crystal	symmetry	theory	remark	enthalpy of mixing ΔH_mix from the P21/c end members LiBO2 and NaBO2 [meV/atom]
LiNa3B4O8	P1, no. 1	DFT-PBEsol	doubtful: the cell and its end members may not have kept one structure	16.48